At the r²SCAN+rVV10 on rev-vdW-DF2 geometries level, an ordered monolayer of the amine C6H7N (R-NH2 → RNH2*, R = phenyl) on clean monoclinic HfO₂(1̄11) (molecules packed at 2.29 per nm², 1 to a cell) (remark: not checked against measurements) shows a reaction energy per molecule relative to the uncoated surface and gas-phase molecules (negative = favorable) of -1.80 eV.